* Lu1 Nb1 O4 in P21/c, no. 14: r2SCAN+D3(BJ)-ATM harmonic average of the effective mass of holes over crystal directions 0.928 m_0